DFT results

Formula  Method  Remark  Thermochemical threshold energy at 0 K [eV]
dissociative electron capture by gaseous LaCl3(AsH3) to give LaCl2(AsH3) + Cl⁻  PBE0-D3(BJ)//ωB97X-D3(BJ)  not checked against measurements  1.89
the gas-phase dissociative ionization e⁻ + SnH3(NMe2) → SnH3⁺ + NMe2 + 2 e⁻  B2GP-PLYP-D3(BJ)//ωB97X-D3(BJ)  not checked against measurements  10.15
the gas-phase dissociative electron attachment e⁻ + HfCl4(AsH3) → HfCl3(AsH3)⁻ + Cl  B2GP-PLYP-D3(BJ)//ωB97X-D3(BJ)  not checked against measurements; a ground state's spin is unsure  4.12
the gas-phase dissociative electron attachment e⁻ + InH3(OH2) → InH3⁻ + H2O  PBE0-D3(BJ)//ωB97X-D3(BJ)  not checked against measurements  -0.17